According to HSE06, Zr2Pt9Sn (P4/mmm) has a density of states within about 0.4 eV of the Fermi energy of 0.170 states/eV per atom.
At the HSE06 level, a (11-20)-oriented surface of ZrTi3C2S2 (P3m1) (4.8 Å film) shows a density of states within about 0.2 eV of the Fermi energy of 0.242 states/eV per atom.